DFT results

BEEF-vdW gives Fe2P-type Pt₂Ge a V/N of 16.1 Å³/atom. PBEsol predicts that Cu2 O4 Pb1 Zn1 [C2/m, No. 12] has a lowest zone-centre optic mode frequency (negative when imaginary) of 71.48 cm^-1. HSE06 gives I1 Lu1 Mo1 O4 [C2/m, No. 12] (remark: without LO-TO splitting) an ω_max(Γ) of 983 cm^-1. BEEF-vdW gives zirconium disilicide (ZrSi₂) [P2₁/m, No. 11] a N(E) within ~0.4 eV of EF of 0.291 states/eV per atom. PBEsol predicts that Ca1 Rh1 Si3 [I4mm, No. 107] has a lowest zone-centre optic mode frequency (negative when imaginary) of 148.5 cm^-1, a basal-plane resistivity due to electron-phonon scattering at room temperature of 32.26 μΩ-cm, a phonon-limited electrical resistivity ρc at room temperature of 26.23 μΩ-cm, a λep of 0.549 and an electron mean free path λ (300 K) of 5.620 nm. PBEsol predicts that Co6ZnGaSi4 [P6/mmm] has a single-crystal elastic constant C13 of 110.9 GPa, a single-crystal elastic constant C33 of 355.0 GPa, a single-crystal elastic constant C44 of 103.4 GPa, a maximum atom-resolved spin moment of 0.390 Bohr magnetons, a Poisson's ratio νH in the Hill approximation of 0.263 and a longitudinal acoustic velocity (polycrystalline average) of 7.055 km s⁻¹. Measurements on SnCl2 (Pnma) find a cohesive energy of 207.9 kcal/mol, or 3.005 eV per atom (atomization energy from thermochemical data). AFQMC gives tin(II) chloride (SnCl₂) [P2₁/m, No. 11] a cohesion energy of 3.221 eV atom⁻¹. r2SCAN predicts that Al1 Ga1 N3 Sc1 [I4mm, No. 107] (uniaxial strain ε = +1.6% along [001]) has a lattice parameter a of 3.041 angstrom, a lattice parameter c of 12.85 angstrom, a mass density of 5.134 g/cm3, a mean nearest-neighbour distance of 2.046 angstrom, a minimum first-shell distance around Ga of 2.009 angstrom and a longest Ga bond length in the first coordination shell of 2.297 angstrom.